crystal & space group & system & theory & E$_{vac}$ − E$_{VBM}$ [eV] \\
\hline
PtPdF$_{8}$ & C2 & (10$\bar{1}$) surface & r2SCAN+rVV10 & 9.0 \\
AlBe$_{3}$CuO$_{5}$ & P6$_{3}$mc & (11$\bar{2}$0) surface & r2SCAN+U & 5.2 \\
Zn$_{16}$CdCa$_{7}$Sb$_{16}$ & C2/m & (001) surface & r2SCAN & 4.5 \\
AuBa$_{2}$I$_{3}$ & P2$_{1}$/m & (100) surface & r2SCAN+rVV10 & 5.2 \\
ordered Hg$_{0.25}$Zn$_{0.75}$S & Pmn2$_{1}$ & (010) surface & r2SCAN & 6.1 \\
AlCdCsTe$_{3}$ & C222$_{1}$ & (110) surface & r2SCAN+rVV10 & 5.2 \\
Ga$_{3}$CuAs$_{2}$Te$_{2}$ & P$\bar{4}$m2 & (001) surface & r2SCAN+rVV10 & 5.4 \\
Sn6SiO8 & P63mc & (10-10) surface & r2SCAN & 5.2 \\
AgIn(SO4)2 & C2/m & (001) surface & r2SCAN & 6.1 \\
ZnPSe$_{2}$S & P$\bar{1}$ & (001) surface & r2SCAN & 6.2 \\
ordered WSe$_{1.5}$S$_{0.5}$ & Cmce & (001) surface & r2SCAN & 5.3 \\
InScSr$_{2}$O$_{4}$F$_{2}$ & P2$_{1}$/c & (11$\bar{3}$) surface & r2SCAN & 5.8 \\